Relaxed structures from a DFT study of interstitial Co in GaAlAs2 (P-4m2)

They can include metastable forms and reference structures, such as a clean host or a free molecule. Learned potentials proposed many of the starting structures, and made any amorphous part.

A periodic cell (Al12As24CoGa12, charge +3, atomic moments summing to 3.3 μB), relaxed in r2SCAN with forces of up to 0.12 eV/Å left:
49
Lattice="-4.0142 -8.0284 -5.6691 4.0142 -8.0284 5.6691 -8.0284 4.0142 5.6691" pbc="T T T"
Co -4.036 -8.031 -2.903
Al -6.057 -5.991 -2.861
As -2.005 -12.086 -1.448
As -1.983 -8.057 -1.441
As -6.01 -8.047 -1.429
As -5.994 -4.02 -1.429
As -2.011 -4.016 -1.442
Ga -8.004 -4.027 -0.026
Ga -3.999 -4.038 -0.013
Ga -3.972 -8.05 0.054
As 0.032 -14.051 1.392
As -3.996 -10.078 1.401
As 0.013 -10.063 1.421
As 0.018 -6.06 1.407
As -7.98 -6.033 1.387
As -3.993 -6.031 1.409
As -7.988 -2.028 1.39
As -4.007 -2.013 1.378
As 0.03 -2.044 1.389
Al -6.004 -10.053 2.805
Al -1.998 -10.045 2.814
Al -9.97 -6.092 2.795
Al -5.993 -6.059 2.819
Al -1.989 -6.054 2.811
Al -2.04 -2.077 2.796
Al -9.962 -1.984 2.806
Al -5.997 -2.035 2.806
As -5.977 -12.062 4.217
As -5.98 -8.066 4.229
As 2.014 -8.053 4.213
As -1.988 -8.049 4.227
As -5.974 -4.042 4.203
As -1.982 -4.047 4.225
As -6.003 -0.005 4.197
Ga -3.98 -8.041 5.649
Ga 0.014 -8.043 5.63
Ga -8.008 -7.946 5.561
Ga -3.987 -4.047 5.639
Ga 0.01 -4.035 5.639
Ga -8.013 -0.133 5.568
Ga -7.908 -4.053 5.663
Ga -4.085 -0.035 5.695
As 0.012 -6.046 7.048
As -3.989 -6.043 7.058
As -3.982 -2.05 7.06
Al -5.979 -6.038 8.462
Al -1.992 -6.026 8.457
Al -5.985 -2.037 8.464
Ga -3.989 -4.04 11.218

A periodic cell (Al12As24CoGa12, charge +3, atomic moments summing to 2 μB), relaxed in r2SCAN with forces of up to 0.10 eV/Å left:
49
Lattice="-4.0142 -8.0284 -5.6691 4.0142 -8.0284 5.6691 -8.0284 4.0142 5.6691" pbc="T T T"
Co -4.023 -8.036 -2.924
Al -6.043 -6.003 -2.869
As -2.009 -12.08 -1.449
As -5.997 -8.053 -1.42
As -2 -8.056 -1.419
As -5.998 -4.029 -1.431
As -2.01 -4.023 -1.445
Ga -7.999 -4.03 -0.029
Ga -4.002 -4.042 -0.025
Ga -3.967 -8.05 0.068
As 0.015 -14.049 1.381
As -3.994 -10.082 1.415
As 0.011 -10.062 1.42
As 0.011 -6.051 1.415
As -7.986 -6.029 1.401
As -3.993 -6.026 1.422
As -7.995 -2.032 1.399
As -3.999 -2.025 1.387
As 0.027 -2.042 1.383
Al -6 -10.052 2.801
Al -1.997 -10.053 2.818
Al -9.983 -6.077 2.791
Al -1.994 -6.053 2.82
Al -5.994 -6.045 2.815
Al -2.028 -2.066 2.805
Al -9.986 -2 2.791
Al -5.994 -2.035 2.799
As -5.973 -12.062 4.212
As -5.977 -8.059 4.225
As -1.987 -8.055 4.234
As 2.008 -8.052 4.212
As -5.979 -4.035 4.215
As -1.983 -4.048 4.231
As -5.987 -0.01 4.203
Ga -8.005 -7.943 5.545
Ga 0.015 -8.051 5.635
Ga -3.982 -8.047 5.647
Ga -3.984 -4.042 5.638
Ga 0.012 -4.037 5.64
Ga -8.007 -0.13 5.555
Ga -7.923 -4.042 5.659
Ga -4.06 -0.026 5.694
As -3.989 -6.042 7.061
As 0.012 -6.049 7.055
As -3.982 -2.044 7.068
Al -5.982 -6.04 8.456
Al -1.989 -6.032 8.453
Al -5.986 -2.033 8.458
Ga -3.985 -4.04 11.195

A periodic cell (Al12As24CoGa12, charge +1, atomic moments summing to 1.9 μB), relaxed in r2SCAN with forces of up to 0.17 eV/Å left:
49
Lattice="-4.0142 -8.0284 -5.6691 4.0142 -8.0284 5.6691 -8.0284 4.0142 5.6691" pbc="T T T"
Co -3.524 -8.016 -3.198
Al -6.051 -5.968 -2.844
As -6 -8.007 -1.458
As -2.007 -12.035 -1.444
As -1.977 -8.011 -1.36
As -6.012 -3.982 -1.432
As -2.013 -3.984 -1.445
Ga -4.002 -12.024 -0.01
Ga -8.023 -8.015 -0.011
Ga -4.025 -8.012 0.033
Ga -8.02 -3.989 -0.019
Ga -4.007 -4.001 -0.009
As -0.038 -13.941 1.388
As -4.008 -10.028 1.413
As 0.011 -10.019 1.411
As -8.014 -5.997 1.393
As -4.003 -5.997 1.413
As 0.016 -6 1.41
As -0.029 -2.082 1.385
As -8.026 -1.99 1.398
As -4.012 -1.987 1.39
Al -6.015 -10.025 2.813
Al -2.001 -10.013 2.819
Al -10.001 -6.029 2.809
Al -6.01 -6.002 2.809
Al -1.997 -6.003 2.819
Al -10.013 -1.962 2.812
Al -6.014 -1.989 2.796
Al -2.033 -2.017 2.824
As -6.015 -12.025 4.231
As -5.975 -8.011 4.204
As -1.994 -8.008 4.22
As 2.003 -8.009 4.218
As -5.984 -3.992 4.202
As -1.992 -4.006 4.236
As -5.983 0.021 4.195
Ga 0.005 -8.009 5.647
Ga -7.988 -7.928 5.564
Ga -7.993 -0.067 5.559
Ga -3.989 -8.008 5.654
Ga -7.909 -3.994 5.686
Ga -3.994 -4.008 5.652
As -4.005 -6.006 7.067
As -0.003 -6.005 7.065
As -3.995 -1.998 7.062
Al -6.001 -6 8.479
Al -2.005 -5.992 8.473
Al -5.994 -1.988 8.477
Ga -4.011 -3.998 11.277

A periodic cell (Al12As24CoGa12, charge -1), relaxed in r2SCAN with forces of up to 0.21 eV/Å left:
49
Lattice="-4.0142 -8.0284 -5.6691 4.0142 -8.0284 5.6691 -8.0284 4.0142 5.6691" pbc="T T T"
Al -6.025 -6.039 -2.817
As -2.009 -4.047 -1.454
As -2.017 -12.014 -1.437
As -6.009 -8.052 -1.422
As -2.002 -8.016 -1.419
As -6.058 -4.028 -1.402
Ga -4.01 -12.049 0.013
Ga -0.019 -12.005 0.008
Ga -3.997 -8.042 0.012
Ga -0.01 -8.023 0.021
Ga -11.973 -4.035 0.044
Ga -8.078 -4.035 0.028
Ga -4.012 -4.016 -0.027
Ga -0.02 -4.031 -0.006
As -0.037 -13.982 1.424
As -4.01 -10.04 1.437
As 0.01 -10.016 1.447
As -8.017 -6.052 1.425
As -4.012 -6.022 1.418
As 0.016 -6.017 1.437
As -8 -1.955 1.43
As -4.02 -2.026 1.423
As -0.018 -2.043 1.424
Al -6.017 -6.055 2.842
Al -10.04 -5.99 2.813
Al -2.002 -6.027 2.833
Al -6.023 -2.063 2.846
Al -10.043 -2.042 2.783
Al -2.013 -2.036 2.84
Al -6.017 -10.054 2.853
Al -2.003 -10.055 2.851
Al 2.017 -10.029 2.869
Al 2.024 -6.02 2.86
As -6.02 -12.094 4.136
As -1.987 -8.034 4.236
As -6.02 -8.055 4.267
As 2.064 -8.022 4.28
As -6.024 -4.052 4.269
As -2.015 -4.033 4.265
As -6.023 -0.052 4.256
Ga -3.992 -8.008 5.67
Ga 0.029 -8.041 5.666
Ga -4.012 -4.02 5.702
Ga -4.008 -0.013 5.67
Co -6.015 -10.655 6.026
As -4.018 -6.023 7.107
As -0.002 -6.041 7.096
As -4.006 -2.004 7.101
Al -2.009 -6.094 8.511

A periodic cell (Al12As24CoGa12, charge -1, atomic moments summing to 1.4 μB), relaxed in r2SCAN with forces of up to 0.15 eV/Å left:
49
Lattice="-4.0142 -8.0284 -5.6691 4.0142 -8.0284 5.6691 -8.0284 4.0142 5.6691" pbc="T T T"
Al -2.011 -6.072 -2.828
Al -6.024 -6.019 -2.84
As -2.03 -11.994 -1.447
As -6.005 -8.027 -1.44
As -1.999 -8.022 -1.39
As -6.033 -4 -1.434
As -2.012 -4.022 -1.449
Ga -4.027 -12.022 0.005
Ga -0.032 -11.958 -0.016
Ga -8.018 -8.023 -0.013
Ga -3.996 -8.013 0.024
Ga 0.009 -8.001 0.038
Ga -12.002 -4.061 0.035
Ga -8.045 -4.052 -0.003
Ga -4.017 -4.005 -0.021
Ga -0.016 -4.008 -0.018
As -0.017 -13.93 1.405
As -4.029 -10.022 1.425
As 0.006 -10 1.436
As -8.029 -6.029 1.405
As -4.017 -5.99 1.414
As 0.012 -5.983 1.417
As -4.026 -2.01 1.406
As -0.024 -2.038 1.425
As -8.016 -1.899 1.407
Al -6.031 -10.023 2.841
Al -2.014 -10.02 2.828
Al -10.042 -5.966 2.808
Al -6.021 -6 2.825
Al -1.998 -5.989 2.815
Al -6.022 -2.028 2.831
Al -2.024 -2.015 2.833
As -6.028 -12.087 4.11
As -6.022 -8.007 4.242
As -1.976 -7.997 4.205
As 2.048 -8.013 4.247
As -6.034 -4.008 4.248
As -6.024 -0.009 4.23
As -2.027 -4.003 4.258
Ga -3.973 -7.956 5.641
Ga 0.034 -8.024 5.657
Ga -4.026 -3.982 5.691
Co -6 -10.748 6.112
As -4.023 -5.983 7.073
As 0.007 -6.016 7.065
As -4.018 -1.98 7.086
Al -2.004 -6.074 8.459
Al -6.006 -6.006 8.51
Al -6.011 -1.982 8.514

A periodic cell (Al12As24CoGa12, atomic moments summing to 1.1 μB), relaxed in r2SCAN:
49
Lattice="-4.0142 -8.0284 -5.6691 4.0142 -8.0284 5.6691 -8.0284 4.0142 5.6691" pbc="T T T"
Co -3.501 -8.022 -3.229
Al -6.027 -5.982 -2.845
As -2.01 -11.996 -1.477
As -2.009 -4.025 -1.481
As -5.967 -8.006 -1.449
As -2.037 -8.005 -1.367
As -6.009 -3.988 -1.428
Ga -3.99 -12.022 -0.013
Ga -8.001 -8.015 -0.024
Ga -12.018 -4.013 0.013
Ga -8.021 -3.992 -0.019
Ga -3.99 -3.997 -0.019
Ga -4.012 -8.005 0.065
As -0.045 -13.931 1.396
As -4.01 -10.038 1.43
As 0.008 -10.023 1.403
As -7.999 -6.003 1.386
As -4.002 -5.976 1.431
As 0.014 -5.994 1.403
As -0.035 -2.11 1.396
As -8.008 -1.986 1.388
As -3.998 -1.991 1.399
Al -6.018 -10.034 2.824
Al -1.995 -10.021 2.823
Al -10.021 -5.972 2.756
Al -6.011 -5.992 2.817
Al -1.988 -5.987 2.824
Al -10.029 -2.018 2.754
Al -6.007 -1.988 2.795
Al -2.002 -1.999 2.825
As -6.023 -12.033 4.238
As -5.985 -8.01 4.208
As -1.983 -8.004 4.216
As 2.03 -8.012 4.232
As -6.014 -3.986 4.216
As -1.997 -3.995 4.248
As -5.984 0.02 4.198
Ga -8.012 -7.955 5.57
Ga -3.984 -8.009 5.648
Ga 0.02 -8.014 5.65
Ga -8.009 -0.047 5.557
Ga -7.989 -3.993 5.668
Ga -4.009 -4.001 5.655
As -4.01 -6.006 7.067
As 0.005 -6.006 7.068
As -4.002 -1.994 7.07
Al -6.009 -6.009 8.487
Al -2.002 -5.992 8.472
Al -6.004 -1.983 8.489

A periodic cell (Al12As24CoGa12, charge +2, atomic moments summing to 2.6 μB), relaxed in r2SCAN with forces of up to 0.12 eV/Å left:
49
Lattice="-4.0142 -8.0284 -5.6691 4.0142 -8.0284 5.6691 -8.0284 4.0142 5.6691" pbc="T T T"
Co -4.027 -8.046 -2.914
Al -6.046 -6.001 -2.868
As -2.005 -12.08 -1.451
As -2.011 -4.027 -1.454
As -6.013 -8.053 -1.432
As -1.986 -8.052 -1.422
As -6.004 -4.03 -1.439
Ga -8.004 -4.027 -0.021
Ga -4.006 -4.038 -0.024
Ga -3.97 -8.054 0.058
As 0.009 -14.042 1.383
As -3.995 -10.081 1.404
As 0.016 -10.067 1.419
As 0.017 -6.056 1.407
As -7.988 -6.026 1.399
As -3.993 -6.029 1.405
As 0.035 -2.057 1.381
As -7.994 -2.029 1.393
As -3.999 -2.024 1.376
Al -6 -10.052 2.807
Al -1.997 -10.054 2.819
Al -9.983 -6.075 2.8
Al -1.993 -6.056 2.817
Al -5.991 -6.046 2.815
Al -2.03 -2.06 2.808
Al -9.983 -2.005 2.798
Al -5.993 -2.034 2.804
As -5.979 -12.061 4.212
As -5.974 -8.055 4.217
As -1.987 -8.055 4.224
As 2.014 -8.051 4.215
As -5.973 -4.037 4.207
As -1.98 -4.048 4.216
As -5.992 -0.011 4.198
Ga -8 -7.952 5.555
Ga 0.013 -8.047 5.64
Ga -3.98 -4.04 5.64
Ga 0.01 -4.041 5.643
Ga -8.012 -0.123 5.566
Ga -3.981 -8.045 5.653
Ga -7.917 -4.052 5.665
Ga -4.066 -0.017 5.7
As -3.989 -6.038 7.056
As 0.005 -6.047 7.053
As -3.98 -2.04 7.061
Al -5.978 -6.039 8.467
Al -1.993 -6.029 8.463
Al -5.983 -2.034 8.466
Ga -3.985 -4.038 11.227

A periodic cell (Al12As24CoGa12, charge -3), relaxed in r2SCAN with forces of up to 0.14 eV/Å left:
49
Lattice="-4.0142 -8.0284 -5.6691 4.0142 -8.0284 5.6691 -8.0284 4.0142 5.6691" pbc="T T T"
Al -2.028 -9.925 -2.788
Al -6.053 -5.948 -2.777
As -2.037 -4.193 -1.546
As -2.021 -12.001 -1.43
As -5.973 -8.005 -1.435
As -2.023 -8.034 -1.252
As -6.065 -3.974 -1.336
Ga -0.096 -4.035 -0.069
Ga -4.009 -12.018 0.032
Ga -0.03 -11.946 0.014
Ga -7.976 -8.043 0.019
Ga -3.945 -3.978 -0.039
Ga 0.025 -15.915 0.104
Ga -4.017 -7.982 0.104
Ga 0.005 -7.988 0.095
Ga -8.031 -3.83 0.148
Co -10.009 -4.818 0.798
As -8.048 -6.091 1.421
As 0.017 -5.974 1.449
As 0.012 -2.093 1.37
As -3.979 -1.993 1.438
As -0.091 -13.878 1.463
As -4.049 -10.017 1.474
As 0.007 -9.998 1.477
As -4.041 -5.95 1.48
As -7.961 -1.792 1.482
Al -10.041 -2.964 2.171
Al -6.084 -5.953 2.84
Al -1.996 -5.977 2.848
Al -1.926 -1.967 2.806
Al 2.015 -10.103 2.92
Al -6.046 -10.039 2.896
Al -2.022 -10.03 2.872
Al 2.015 -6.012 2.868
Al -5.978 -1.924 2.867
As -5.99 -12.053 4.174
As -6.037 -7.978 4.249
As -1.98 -7.99 4.248
As 2.062 -8.034 4.26
As -6.055 -3.957 4.262
As -2.01 -3.968 4.27
As -5.994 0.054 4.282
Ga 0.063 -8.019 5.681
Ga -4.001 -7.939 5.656
Ga -4.035 -3.988 5.695
As -4.037 -5.98 7.092
As -0.001 -6.017 7.1
As -4.016 -2.013 7.109
Al -2.014 -5.998 8.482

A periodic cell (Al12As24CoGa12, charge -2, atomic moments summing to 0.7 μB), relaxed in r2SCAN with forces of up to 0.12 eV/Å left:
49
Lattice="-4.0142 -8.0284 -5.6691 4.0142 -8.0284 5.6691 -8.0284 4.0142 5.6691" pbc="T T T"
Al -2.025 -9.979 -2.769
Al -6.034 -5.961 -2.791
As -2.026 -4.191 -1.538
As -2.022 -12.034 -1.417
As -5.995 -7.988 -1.406
As -6.023 -3.979 -1.369
As -2.018 -8.052 -1.279
Ga -0.101 -4.009 -0.057
Ga -4.012 -12.012 0.03
Ga -0.028 -11.963 0.018
Ga -8.006 -8.016 0.025
Ga -3.926 -3.963 -0.032
Ga -0.02 -15.945 0.056
Ga -4.017 -7.969 0.082
Ga 0 -7.987 0.084
Ga -7.989 -3.876 0.088
Co -10.013 -4.9 0.731
As -0.07 -13.928 1.442
As 0.01 -5.968 1.446
As -0.008 -2.064 1.418
As -3.987 -1.976 1.447
As -4.036 -10 1.462
As 0.007 -10 1.469
As -8.025 -6.067 1.468
As -4.027 -5.945 1.47
As -7.965 -1.852 1.463
Al -10.033 -3.01 2.145
Al -1.963 -1.95 2.844
Al 2.007 -10.113 2.917
Al -6.033 -9.981 2.881
Al -2.016 -10.016 2.867
Al -1.996 -5.976 2.852
Al 2.006 -6.024 2.865
Al -6.042 -5.938 2.866
Al -5.989 -1.927 2.869
As -6.001 -12.001 4.178
As 2.022 -8.048 4.25
As -6.027 -7.961 4.271
As -1.991 -7.986 4.255
As -2.01 -3.968 4.274
As -6.042 -3.944 4.28
As -6.013 0.065 4.285
Ga 0.033 -8.006 5.688
Ga -3.999 -7.947 5.679
Ga -4.023 -3.975 5.705
As -4.033 -5.973 7.109
As 0.001 -6.001 7.11
As -4.014 -1.985 7.118
Al -2.011 -5.985 8.497

A periodic cell (Al12As24CoGa12, charge +2, atomic moments summing to 2.5 μB), relaxed in r2SCAN:
49
Lattice="-4.0142 -8.0284 -5.6691 4.0142 -8.0284 5.6691 -8.0284 4.0142 5.6691" pbc="T T T"
Al -2.021 -10.031 -2.837
Al -6.027 -6.021 -2.79
Al -2.021 -6.023 -2.838
As -2.068 -12.028 -1.416
As -6.036 -8.023 -1.385
As -2.045 -8.028 -1.418
As -6.027 -4.03 -1.359
As -2.054 -4.033 -1.412
Ga -0.061 -12.135 -0.062
Ga -8.037 -8.023 0.033
Ga -4.037 -8.02 0.026
Ga -8.065 -4.018 0.021
Ga -0.02 -0.007 0.006
Ga -4.023 -12.047 0.061
Ga -4.023 -4 0.053
As -0.032 -14.063 1.44
As 0.041 -10.102 1.428
As -8.05 -6.015 1.434
As -4.032 -6.022 1.448
As 0.023 -5.957 1.431
As -8.041 -2.015 1.433
As -0.035 -2.003 1.447
As -4.026 -10.019 1.45
As -4.021 -2.016 1.481
Co -0.59 -8.034 2.428
Al -6.051 -6.015 2.835
Al -2.063 -10.096 2.884
Al -6.035 -10.05 2.854
Al -2.069 -5.946 2.884
Al -6.044 -1.992 2.851
Al -2.019 -1.997 2.881
As -6.064 -8.023 4.238
As 1.938 -8.032 4.238
As -6.005 -4.013 4.246
As -6.05 -12.046 4.261
As -2.009 -3.988 4.315
As -6.021 -0.005 4.271
As -2.011 -8.02 4.364
Ga -8.027 -4.016 5.564
Ga -8.064 0.094 5.6
Ga -4.139 -8.028 5.723
Ga -4.032 -4.007 5.706
Ga 0.012 -8.026 5.78
As -4.004 -6.016 7.108
As 0.002 -6.011 7.149
As -4.013 -2.004 7.11
Al -5.988 -6.048 8.531
Al -2.012 -6.026 8.536
Al -5.992 -1.99 8.528

A periodic cell (Al12As24CoGa12, charge +2, atomic moments summing to 2.6 μB), relaxed in r2SCAN:
49
Lattice="-4.0142 -8.0284 -5.6691 4.0142 -8.0284 5.6691 -8.0284 4.0142 5.6691" pbc="T T T"
Al -2.025 -10.063 -2.845
Al -6.016 -6.045 -2.818
As -2.023 -12.067 -1.422
As -2.019 -8.054 -1.43
As -6.008 -8.033 -1.403
As -1.945 -4.075 -1.435
As -6.018 -4.02 -1.429
Co -2.342 -2.044 -0.214
Ga -8.002 -8.054 0.02
Ga -4.006 -8.052 0.004
Ga -4.065 -4.091 0.026
Ga -8.021 -4.041 0.002
As -0.025 -14.043 1.407
As -4.011 -10.051 1.418
As -0.013 -10.06 1.409
As -4.017 -6.063 1.445
As -0.013 -6.077 1.416
As -8.051 -6.04 1.415
As -8.039 -2.017 1.399
As -0.068 -2.036 1.367
As -4.037 -2.012 1.498
Al -2.012 -10.05 2.822
Al -6.007 -10.045 2.832
Al -6.047 -6.041 2.831
Al -2.006 -6.028 2.842
Al -10.058 -2.09 2.766
Al -6.112 -2.032 2.88
Al -2.003 -2.023 2.908
As -5.989 -12.056 4.228
As -6.021 -8.043 4.232
As -2.021 -8.048 4.232
As 2.039 -8.022 4.242
As -6.014 -4.045 4.242
As -5.971 -0.018 4.241
As -2.005 -4.045 4.262
Ga -8.018 -8.033 5.642
Ga -8.023 -4.05 5.644
Ga -7.949 -12.016 5.665
Ga -4.026 -8.042 5.652
Ga -0.066 -7.964 5.677
Ga -4.014 -4.026 5.665
Ga -0.003 -4.02 5.671
Ga -7.945 -0.088 5.66
As -3.986 -6.042 7.068
As 0.004 -6.011 7.118
As -3.998 -2.04 7.093
Al -6.005 -6.048 8.408
Al -6.024 -1.969 8.439
Al -2.011 -6.039 8.509

A periodic cell (Al12As24CoGa12, charge +1, atomic moments summing to 1.9 μB), relaxed in r2SCAN:
49
Lattice="-4.0142 -8.0284 -5.6691 4.0142 -8.0284 5.6691 -8.0284 4.0142 5.6691" pbc="T T T"
Al -2.018 -10.021 -2.822
Al -6.022 -6.04 -2.848
Al -2.011 -6.045 -2.84
As -1.971 -4.012 -1.466
As -2.004 -12.042 -1.44
As -6.038 -8.04 -1.447
As -2.03 -8.026 -1.418
As -6.032 -4.014 -1.449
Ga -8.102 -4.012 -0.063
Ga -3.958 -4.023 -0.073
Ga -0.019 -12.047 0.008
Ga -8.007 -8.021 0.002
Ga -4.05 -8.047 -0.016
Ga -0.023 -8.034 -0.014
Ga -0.005 -4.01 0.017
As 0 -14.053 1.417
As -4.022 -10.042 1.409
As -0.002 -10.036 1.409
As -8.016 -6.004 1.434
As -4.046 -6.021 1.412
As -0.006 -6.027 1.404
Co -6.052 -4.022 1.425
As -8.005 -2.014 1.428
As -4.037 -2.017 1.403
As -0.006 -2.004 1.419
Al -6.03 -10.035 2.81
Al -2.011 -10.017 2.815
Al -2.012 -6.007 2.818
Al 1.995 -6.021 2.828
Al -2.014 -2.026 2.829
Al -6.02 -6.096 2.897
Al -6.012 -1.929 2.892
As -6.074 -12.038 4.22
As -2.017 -8.019 4.217
As 1.993 -8.03 4.234
As -6.025 -4.01 4.217
As -2 -4.018 4.232
As -6.024 -8.077 4.28
As -6.02 0.052 4.277
Ga -0.02 -8.018 5.642
Ga -3.988 -8.025 5.663
Ga 3.979 -8.03 5.673
Ga -3.993 -4.011 5.652
Ga 0.008 -4.015 5.652
As -4.015 -6.017 7.074
As 0.002 -6.022 7.077
As -4.029 -2.007 7.078
Al -6.022 -6.004 8.481
Al -2.006 -6.014 8.479

A periodic cell (Al12As24CoGa12, atomic moments summing to 1.1 μB), relaxed in r2SCAN with forces of up to 0.25 eV/Å left:
49
Lattice="-4.0142 -8.0284 -5.6691 4.0142 -8.0284 5.6691 -8.0284 4.0142 5.6691" pbc="T T T"
Ga -4.013 -8.012 -5.652
Al -6.055 -6.011 -2.841
Al -2.006 -6.013 -2.822
As -5.951 -8.008 -1.466
As -1.984 -12.038 -1.412
As -1.988 -8.026 -1.426
As -6.037 -4.012 -1.427
As -2.017 -4.005 -1.42
Ga -3.978 -12.048 0.008
Ga 0.013 -12.037 0.02
Ga -3.987 -8.009 -0.007
Ga -0.004 -8.032 0.016
Ga -8.027 -3.994 0.022
Ga -4.024 -3.998 0
Ga -0.012 -4.017 0.007
Ga -8.081 -7.969 0.054
As -0.01 -14.04 1.444
As -4.061 -10.027 1.408
As -0.017 -10.032 1.436
As -8.008 -5.996 1.441
As -4.031 -6.011 1.414
As -0.046 -6.022 1.43
As -8.014 -1.993 1.447
As -4.011 -2.005 1.428
As 0.036 -2.008 1.403
Al -2.037 -10.029 2.84
Al 1.995 -10.021 2.847
Al -10.022 -6.023 2.845
Al -2.052 -6.024 2.833
Al -1.955 -2.009 2.788
Al -6.033 -10.017 2.887
Al -6.008 -6.022 2.854
Al 1.923 -6.024 2.872
Al -6.003 -2.006 2.861
As -2.018 -8.021 4.245
As -1.923 -4.027 4.214
As -6.014 -12.031 4.269
As -6.001 -8.01 4.278
As 1.996 -8.027 4.27
As -6.036 -4.019 4.261
As -6.036 0.014 4.253
Co -2.921 -1.98 5.149
Ga -3.999 -8.015 5.695
Ga -0.012 -8.036 5.681
Ga -4.05 -4.043 5.714
As -4.008 -6.017 7.114
As -0.02 -6.024 7.094
As -4.073 -1.997 7.247
Al -2.006 -6.003 8.526

A periodic cell (Al12As24CoGa12, atomic moments summing to 1.1 μB), relaxed in r2SCAN with forces of up to 0.18 eV/Å left:
49
Lattice="-4.0142 -8.0284 -5.6691 4.0142 -8.0284 5.6691 -8.0284 4.0142 5.6691" pbc="T T T"
Al -6.053 -6.039 -2.791
As -2.092 -12.03 -1.422
As -6.047 -8.057 -1.409
As -2.008 -8.053 -1.408
As -6.035 -4.022 -1.412
As -1.997 -4.013 -1.414
Co -1.29 -14.077 -0.317
Ga -0.012 -8.058 0.024
Ga -4.028 -8.042 0
Ga -8.023 -4.028 0.014
Ga -4.016 -4.027 -0.013
Ga 0.003 -4.025 0.017
As -0.005 -10.076 1.421
As -4.036 -10.043 1.425
As -8.016 -6.045 1.417
As -4.012 -6.03 1.406
As -0.001 -6.038 1.426
As -8.023 -2.015 1.419
As -4.025 -2.032 1.425
As 0.006 -2.006 1.415
As 0.007 -14.063 1.576
Al -2.021 -10.063 2.828
Al -6.04 -10.047 2.845
Al -10.016 -6.019 2.814
Al -6.009 -6.026 2.828
Al -2.01 -6.035 2.827
Al -6.024 -2.027 2.844
Al -2.008 -2.011 2.825
Al 2.004 -6.042 2.857
Al -9.977 -2.018 2.875
As -5.985 -12.069 4.228
As 1.941 -8.079 4.244
As -6.005 -8.029 4.228
As -2.036 -8.048 4.228
As -6.047 -4.032 4.248
As -2.045 -4.024 4.228
As -6.028 -0.02 4.248
Ga -7.969 -12.055 5.635
Ga -7.998 -8.046 5.634
Ga -0.053 -8.063 5.669
Ga -4.022 -8.04 5.661
Ga -4.037 -4.016 5.658
Ga -0.067 -4.013 5.677
Ga -4.031 -0.034 5.68
As -4.004 -6.028 7.074
As 0 -6.044 7.077
As -4.034 -2.032 7.104
Al -6.002 -6.054 8.473
Al -2.004 -6.048 8.502

A periodic cell (Al12As24CoGa12, charge -1), relaxed in r2SCAN with forces of up to 0.14 eV/Å left:
49
Lattice="-4.0142 -8.0284 -5.6691 4.0142 -8.0284 5.6691 -8.0284 4.0142 5.6691" pbc="T T T"
Al -6.025 -5.998 -2.857
As -2.012 -12.026 -1.474
As -6.069 -8.026 -1.475
As -2.047 -8 -1.48
As -6.046 -3.975 -1.469
As -2.032 -3.978 -1.462
Ga -4.06 -8.001 -0.067
Ga -4.042 -3.995 -0.05
Ga -3.99 -12.003 -0.021
Ga -0.03 -12.032 -0.029
Ga -0.059 -7.987 -0.025
Ga -8.029 -3.991 -0.017
Ga -0.018 -3.996 -0.024
As -4.05 -6.002 1.348
As -8.038 -1.947 1.344
As -0.007 -14.037 1.39
As -4.056 -9.983 1.393
As -0.079 -10.01 1.385
As -8.035 -6.006 1.395
As -0.047 -5.994 1.406
As -4.047 -2.01 1.402
As -0.041 -1.991 1.405
Al -6.073 -10.033 2.789
Al -2.081 -9.974 2.819
Al 1.925 -10.005 2.792
Al -10.054 -6.001 2.792
Al -6.009 -5.999 2.823
Al -2.074 -5.991 2.803
Al -10.03 -1.965 2.786
Al -6.064 -1.965 2.793
Al -2.062 -2.023 2.814
As -6.013 -12.023 4.216
As -6.088 -8.03 4.188
As -1.926 -7.996 4.216
As 2.018 -8.01 4.211
As -6.11 -3.968 4.186
As -1.961 -3.992 4.226
As -6.038 0.028 4.212
Co -2.857 -5.994 5.139
Ga -4.075 -7.982 5.585
Ga -4.109 -4.039 5.605
Ga -4.043 0.008 5.648
Ga 0.041 -8.015 5.667
As -4.039 -2.032 7.019
As -0.003 -5.989 7.063
As -4.069 -6.022 7.169
Al -2.018 -5.997 8.467
Al -6.037 -1.998 8.454
Ga -4.007 -4.001 11.306

A periodic cell (Al12As24CoGa12, charge -1), relaxed in r2SCAN with forces of up to 0.19 eV/Å left:
49
Lattice="-4.0142 -8.0284 -5.6691 4.0142 -8.0284 5.6691 -8.0284 4.0142 5.6691" pbc="T T T"
Al -2.045 -10.051 -2.828
Al -6.093 -6.052 -2.828
Al -2.021 -6.047 -2.807
As -2.095 -12.053 -1.432
As -6.06 -8.056 -1.422
As -2.024 -8.058 -1.409
As -6.022 -4.052 -1.41
As -2.008 -4.047 -1.394
Ga -0.092 -12.091 -0.021
Ga -4.043 -8.06 0.008
Ga -0.025 -8.069 0.027
Ga -8.008 -4.054 0.028
Ga -4.023 -4.059 0.02
Ga -0.003 -4.038 0.027
Ga -0.09 -0.019 0.013
As -4.063 -10.064 1.428
As -0.031 -10.101 1.409
As -8.064 -6.075 1.437
As -4.051 -6.067 1.444
As -0.005 -6.054 1.438
As -8.048 -2.045 1.442
As -4.037 -2.044 1.428
As -0.022 -2.012 1.417
As -0.046 -14.057 1.538
Al -6.083 -10.084 2.826
Al -2.04 -10.086 2.831
Al 1.962 -10.089 2.841
Al -6.076 -6.097 2.848
Al -2.025 -6.062 2.837
Al -6.04 -2.05 2.848
Al -2.029 -2.034 2.839
Al 2.024 -6.058 2.874
As -5.962 -12.084 4.249
As -2.043 -8.073 4.238
As 1.925 -8.086 4.242
As -6.072 -4.072 4.235
As -2.054 -4.053 4.241
As -6.054 -0.027 4.235
As -5.997 -8.074 4.256
Co -6.967 -10.113 5.081
Ga -4.021 -8.062 5.695
Ga -0.058 -8.072 5.67
Ga -4.068 -4.048 5.652
Ga -0.061 -4.042 5.688
Ga -4.057 -0.034 5.661
As -0.066 -6.061 7.097
As -4.057 -6.037 7.099
As -4.054 -2.043 7.055
Al -2.075 -6.027 8.52
